crystal	space group	case	theory	remark	result
SrHOCl	P63mc	+2.25% biaxial strain in the (11-20) plane	HSE06	-	a-axis lattice constant 4.215 Å; c lattice constant 10.26 Å; crystal density 3.005 g/cm³; mean nearest-neighbor separation 1.831 Å; minimum distance from H to its nearest neighbors 0.966 Å; maximum distance from H to its first-shell neighbors 0.966 Å
Mn3B4	Immm	-2.4% biaxial strain in the (100) plane, other dimensions held	PBEsol	doubtful	strain energy per atom 21.67 meV atom⁻¹
TiFe3Al2	P4/mmm	-	PBEsol	-	enthalpy of formation -0.4 eV atom⁻¹
VRu2Ga	P42/mmc	-	r2SCAN	-	crystal density 9.998 g/cm³; mean nearest-neighbor separation 2.579 Å; a-axis lattice constant 5.996 Å; c lattice constant 5.964 Å
CsRbO8BrCl	R3m	-	rMGGAC	-	median optical excitation energy 13.36 eV
Nb3TeCl7	P3m1	-	SevenNet-l3i5+D3(BJ) (machine-learned potential)	-	enthalpy of formation -1.3 eV atom⁻¹
Hf3S4SeTe	P3m1	-	HSE12	-	calculated band gap 0.0 eV
Sc4CoCu3	P4/mmm	-3.6% biaxial strain in the (001) plane, other dimensions held	r2SCAN	doubtful	magnetization M 0.1 μB/atom
Pd2AuTl	P42/mmc	-	r2SCAN	-	N(E) within ~0.4 eV of E_F 0.348 states/eV per atom
Sr4Ni3Sb	Pmm2	-	PBEsol	-	θ_D from the mean sound velocity 214.8 K
Bi2SbGaS6	R3m	at 1.5 GPa	r²SCAN+D3(BJ)	-	relative volume change -3.772 %
Rb2MgH4	I4/mmm	-	BEEF-vdW	doubtful	hole conductivity effective mass (directional harmonic mean) 1.224 m₀